First-principles data

Calculations on the (10-10) surface of YAgSi (P-62m) (18.0 Å film) with PBEsol yield a nearest-neighbor distance averaged over all atoms of 2.732 angstrom, a vertical distance between the film's topmost and bottommost nuclei of 16.93 angstrom and a closest atom–atom distance of 2.624 angstrom.
Calculations on a neutral Al self-interstitial in Al3BN4 (No. 36) (periodic cell with 32 atoms) with r2SCAN+D3(BJ) yield a computed largest gap near EF of 1.501 eV and a computed HOMO-LUMO gap of 0.869 eV.